Q: What does rev-vdW-DF2 give for SnGe3P4 [R-3m]?
A: The volume is 23.1 Å^3/atom.

Q: What does DFT (PBEsol) give for AgCo$_4$W$_3$ [No. 156]?
A: The calculated band gap is 0.00 eV.

Task: estimate the DFT (PBEsol) result for Sr2SH2 [P-3m1].
Answer: formation energy per atom -1.21 eV/atom

Q: What does WC give for CsH [Pm-3m] (+3% biaxial strain in the (111) plane, other dimensions held)?
A: The calculated minimum direct energy gap is 2.539 eV.
Experiment gives CsH (Fm-3m) a band gap of 4.4 eV (at zero pressure).

Q: What does DFT (r2SCAN) give for BaO$_5$Ti$_2$ [No. 12]?
A: The calculated minimum direct energy gap is 2.829 eV.

Q: What does DFT (r2SCAN) give for Al$_5$Co$_2$Cu$_2$Pt [No. 12] (remark: doubtful: it includes the strain energy of another functional's geometry)?
A: The formation energy per atom is -0.52 eV/atom.

Q: What does revTPSS give for GeSb$_2$Te$_4$ [No. 166]?
A: The average DOS within approximately ±0.2 eV of the Fermi level is 0.330 states/eV per atom.

Task: estimate the DFT (PBEsol) result for Cu2ZnSiSe4 [Pmn21] (at 1.5 GPa).
Answer: median photon energy hν for optical transitions 4.351 eV

Task: estimate the PET-OMat-S (machine-learned potential) result for ZrPd8 [I4/mmm].
Answer: Hill shear modulus 55.10 GPa, VRH Young's modulus 148.4 GPa, single-crystal elastic constant C11 256.8 GPa, single-crystal elastic constant C12 87.06 GPa, single-crystal elastic constant C13 141.5 GPa and single-crystal elastic constant C33 195.3 GPa

Task: estimate the PET-OMAD-S (machine-learned potential) result for As$_3$Be$_4$Rb [No. 123].
Answer: Hill shear modulus 34.21 GPa, VRH Young's modulus 83.30 GPa, single-crystal elastic constant C11 127.4 GPa, single-crystal elastic constant C12 12.07 GPa, single-crystal elastic constant C13 24.75 GPa and single-crystal elastic constant C33 73.70 GPa

Q: What does PBEsol+DMFT give for Hf5MoCo4 [P4/mmm] (+3% shear strain between [100] and [001])?
A: The calculated band gap is 0.00 eV.

Task: estimate the hybrid DFT (HSE06) result for GeS$_{10}$SiTl$_4$ [No. 1] (on the lattice of In4SiGeS10).
Answer: calculated band gap 1.90 eV